Simulation summary

Q: What does optB88-vdW//rev-vdW-DF2 give for the reaction RuCp2* + H* → Ru(Cp)* + CpH* on Ru(0001) precovered with 7.5 H per nm² (periodic surface cell of 1.59 square nanometres) (remark: the same calculation in rev-vdW-DF2 missed its lab check on clean surfaces' barriers; the path may rise further; only an estimate, as no saddle converged)?
A: The activation barrier from the separately adsorbed reactants is 1.99 eV.

Q: What does RPBE//rev-vdW-DF2 give for the reaction Ta(NH)F5* + H* → Ta(NH)F4* + HF* on N-terminated ε-TaN(10-11) (remark: freeing the products takes more than this barrier; the barrier may be far too high, as the path may not begin at the reactant's lowest pose; only an estimate, as no saddle converged; a reactant or product has no intact minimum)?
A: The activation barrier from the separately adsorbed reactants is 1.38 eV.

Task: estimate the r²SCAN+rVV10//rev-vdW-DF2 result for the hydrogenation of hfac* by N₂H₄* to hfacH* and NH₂NH* on Rh(211) (Hhfac: hexafluoroacetylacetone (enol), hfac: hexafluoroacetylacetonate) (remark: the same calculation in rev-vdW-DF2 missed its lab check; a lower minimum lies just before the saddle; the slab's lower magnetic state isn't used).
Answer: activation barrier from the separately adsorbed reactants 0.46 eV

Q: What does r²SCAN+rVV10//rev-vdW-DF2 give for the reaction Ni(acac)* + H* → Ni* + Hacac* on Al/Ni-terminated NiAl(110) (Hacac: acetylacetone (enol), acac: acetylacetonate) (remark: the same calculation in rev-vdW-DF2 missed its lab check; the saddle is only one stage's, and another may be higher; DFT didn't follow the whole path)?
A: The activation barrier from the separately adsorbed reactants is 1.97 eV.

Task: estimate the r²SCAN+rVV10//rev-vdW-DF2 result for the reaction step from Al(CH₃)₃Br* and MoO₂Br* to Al(CH₃)₂Br* and MoO₂(CH₃)Br* on the Mo(110) facet (remark: the same calculation in rev-vdW-DF2 missed its lab check; an adsorbate has partly split; a pose with a barely broken bond is lower; the path may rise further; only an estimate, as no saddle converged; a reactant or product has no intact minimum; further bonds break past the saddle).
Answer: activation barrier from the separately adsorbed reactants 1.12 eV

Task: estimate the optB88-vdW//rev-vdW-DF2 result for the elementary step Al(CH₃)₂BrCl* + TiBr₃* → Ti(CH₃)Br₃* + Al(CH₃)BrCl* on Al-terminated Al₃Ti(110) (remark: the same calculation in rev-vdW-DF2 missed its lab check; the program warned about an electronic state; the saddle is only one stage's, and another may be higher; DFT didn't follow the whole path).
Answer: activation barrier from the separately adsorbed reactants 0.90 eV

Task: estimate the optB88-vdW//rev-vdW-DF2 result for the reaction SiH4* + Cl* → SiH3* + HCl* on Co/Si-terminated CoSi(100) (remark: the same calculation in rev-vdW-DF2 missed its lab check).
Answer: activation barrier from the separately adsorbed reactants 0.69 eV

Q: What does rev-vdW-DF2 give for the reaction AlH3* + ScI3* → AlH3I* + ScI2* on Al/Sc-terminated Al3Sc(111) (remark: this method missed its lab check; the barrier may be too low, as DFT didn't follow the whole path; the top lies below the separated reactants or products)?
A: The activation barrier from the separately adsorbed reactants is 1.39 eV.

Task: estimate the r²SCAN+rVV10//rev-vdW-DF2 result for Al(CH₃CH(CH₂)CH₃)3F* + RhF₅* → Al(CH₃CH(CH₂)CH₃)2F* + Rh(CH₃CH(CH₂)CH₃)F₅* on the Al/Rh-terminated RhAl(110) surface (remark: the same calculation in rev-vdW-DF2 missed its lab check; a lower path, on which other bonds change too, may exist; only an estimate, as no saddle converged; a reactant or product has no intact minimum).
Answer: activation barrier from the separately adsorbed reactants 1.86 eV

Task: estimate the r²SCAN+rVV10//rev-vdW-DF2 result for the CH₂CH + O → CH₂C + OH reaction with all species adsorbed on Ir(211) (remark: the same calculation in rev-vdW-DF2 missed its lab check).
Answer: activation barrier from the separately adsorbed reactants 1.73 eV

Task: estimate the RPBE//rev-vdW-DF2 result for the Langmuir–Hinshelwood reaction SiH₄* + F* → SiH₃* + HF* on the Si termination of IrSi(011) (axis convention b < a < c).
Answer: activation barrier from the separately adsorbed reactants 1.79 eV

Task: estimate the RPBE//rev-vdW-DF2 result for the CH₃C(CH)O + O → CH₃C(C)O + OH reaction with all species adsorbed on Ni(111).
Answer: activation barrier from the separately adsorbed reactants 1.38 eV